With r2SCAN, we obtain for GdMoN₃ in C2/c a conduction-band effective mass of 2.20 mₑ.
With r2SCAN+rVV10, we obtain for C₁₂H₃₂CaO₁₉ in C2 a conduction-band effective mass of 8.30 mₑ.
With r2SCAN, we obtain for PrInO3 in Pnma a conduction-band effective mass of 0.42 mₑ.
With r2SCAN+rVV10, we obtain for Cs2TlPaS4 in P2/m a conduction-band effective mass of 7.70 mₑ.
With r2SCAN, we obtain for RbGa(HPO₃)₂ in P6₃mc a conduction-band effective mass of 0.58 mₑ.
Calculations on rhombohedral double perovskite La₂NiMnO₆ with r2SCAN+U yield a conduction-band effective mass of 1.30 mₑ.
Calculations on K₂PbBe₂F₈ in R3̄m with r2SCAN yield a conduction-band effective mass of 1.40 mₑ.
With r2SCAN+rVV10, we obtain for Li₃Mg₅PbBi₃ in R3m a conduction-band effective mass of 0.28 mₑ.
With r2SCAN, we obtain for Ba₃PaPu₂O₉ in C2/m a conduction-band effective mass of 30.00 mₑ.
Calculations on C₃₆H₂₆Cl₂N₂O₈ in P1̄ with r2SCAN+rVV10 yield a conduction-band effective mass of 12.00 mₑ.
Calculations on LiEu₂Al(CN₂)₄ in C2/c with r2SCAN yield a conduction-band effective mass of 0.97 mₑ.
With r2SCAN+U, we obtain for Ge₂VO₆ in C2/c a conduction-band effective mass of 9.40 mₑ.
With r2SCAN, we obtain for Pb₂YSbO₆ in C2/m a conduction-band effective mass of 0.38 mₑ.
With r2SCAN, we obtain for Be₄H₇F in Pmn2₁ a conduction-band effective mass of 0.81 mₑ.
Calculations on Ag(HF₂)₂ in Fddd with r2SCAN+rVV10 yield a conduction-band effective mass of 11.00 mₑ.
Calculations on KBrF in I4/mmm with r2SCAN+rVV10 yield a conduction-band effective mass of 1.40 mₑ.
Calculations on FrPrSe₄ in P4/nbm with r2SCAN+rVV10 yield a conduction-band effective mass of 0.48 mₑ.
Calculations on RbAgMoCl₆ in P312 with r2SCAN+U+rVV10 yield a conduction-band effective mass of 1.50 mₑ.
With r2SCAN+rVV10, we obtain for PuIClF in R3m a conduction-band effective mass of 38.00 mₑ.
With r2SCAN, we obtain for RbTlBeF₄ in P2₁/m a conduction-band effective mass of 1.10 mₑ.
Calculations on Rb₂GaAs₂ in P2₁/c with r2SCAN+rVV10 yield a conduction-band effective mass of 0.79 mₑ.
Calculations on Fr₂AgNiF₆ in I4/mmm with r2SCAN+U yield a conduction-band effective mass of 1.30 mₑ.
With r2SCAN, we obtain for Eu₂TeF₂ in I4/mmm a conduction-band effective mass of 0.52 mₑ.
With r2SCAN, we obtain for La3O3Cl in R-3 a conduction-band effective mass of 2.80 mₑ.
With r2SCAN, we obtain for Y₂MgPdO₆ in R3̄ a conduction-band effective mass of 3.20 mₑ.
With r2SCAN+rVV10, we obtain for K2As2Se3S in P1 a conduction-band effective mass of 0.73 mₑ.
Calculations on CaCuN in Cmcm with r2SCAN yield a conduction-band effective mass of 0.57 mₑ.
Calculations on KLi3Np2S6 in C2/m with r2SCAN yield a conduction-band effective mass of 11.00 mₑ.
Calculations on K₂CuP₂O₇ in Pnma with r2SCAN yield a conduction-band effective mass of 14.00 mₑ.
With r2SCAN, we obtain for Na₃NpZr₂N₆ in C2/m a conduction-band effective mass of 15.00 mₑ.
Calculations on CaPdF₆ in P3̄1c with r2SCAN yield a conduction-band effective mass of 7.20 mₑ.
Calculations on K₅BaH₇ in Cmcm with r2SCAN yield a conduction-band effective mass of 0.73 mₑ.